Simulation summary

CaTe(100) [Fm-3m]/MgO(100) [Fm-3m] by r2SCAN+rVV10 → work of separation 0.403 J/m², shortest distance across 2.44 Å, interface dipole 0.512 eV